Compound; Space group; Theory; Remark; Result
Ca4Fe9O17; P1; r²SCAN+U; -; splitting between the top valence band and the next same-spin band 1.04 eV
TaNb3W4; Pmmm; DFT (r2SCAN); -; "energy width ΔE of the hyperbolic window 0.00 eV; average interband contribution to Im(ε) in the 800–2500 nm range 25"
La3SrZn2; P4/mmm; DFT (r2SCAN); metallic, and in good metals electrons carry most of the heat; "ratio of bulk modulus to shear modulus 1.75; longitudinal sound velocity 3.15 km s⁻¹; transverse acoustic velocity 1.79 km s⁻¹; Debye sound velocity v_D 1.99 km s⁻¹; Debye temperature 184 K; minimum lattice contribution to the thermal conductivity 0.36 W/mK"
Cs2Np2O7; C2/m; hybrid DFT (HSE06); -; computed E_g (direct) 3.16 eV
C7H5NdO7S; P-1; r²SCAN+rVV10; -; "V_zz at the S nucleus -3.80 ×10²¹ V/m²; S quadrupolar asymmetry parameter η_Q 0.59; size of the S NMR quadrupolar coupling C_Q 6.38 MHz; highest ν_NQR(S) 3.37 MHz"
La2CSe; R-3m; DFT (r2SCAN); -; "ε′(633 nm) 6.3; absorptive part ε_2 of the complex permittivity for 633 nm light 6.2"
AsBaBiPd2; P21/m; DFT (r2SCAN); -; "reflectance at 450 nm 28 %; reflectance at 550 nm 43 %; reflectance at 633 nm 54 %; reflectance at 650 nm 56 %"
Ag2CoSn3Se8; R-3m; DFT (r2SCAN); -; "Ag 4d electron count per atom (filled states) 9.8; mean energy of the filled silver 4d states measured from the Fermi level -4.01 eV; Co 3d electron count per atom (filled states) 7.7; mean energy of the filled cobalt 3d states measured from the Fermi level -1.81 eV; Sn 5s electron count per atom (filled states) 1.3; mean energy of the filled tin 5s states measured from the Fermi level -8.14 eV"
GaNb4Sb2; I4/mcm; DFT (r2SCAN); -; "Nb 4d electron count per atom (filled states) 4.4; mean energy of the filled niobium 4d states measured from the Fermi level -2.22 eV; Ga 4s electron count per atom (filled states) 0.9; mean energy of the filled gallium 4s states measured from the Fermi level -7.66 eV; Ga 4p electron count per atom (filled states) 2.2; mean energy of the filled gallium 4p states measured from the Fermi level -3.56 eV"
BaSrZnF6; P-31c; r²SCAN shifted to the HSE06 gap; -; "ordinary-ray index of refraction at a wavelength of 589 nm 1.45; index of refraction for c-polarized light (589 nm) 1.44"
La2Pd3RhSb4; P-4m2; DFT (r2SCAN); -; average interband contribution to Im(ε) in the 800–2500 nm range 31
AsPd6Zn2; P42/mnm; DFT (r2SCAN); -; volume 14.6 Å3/atom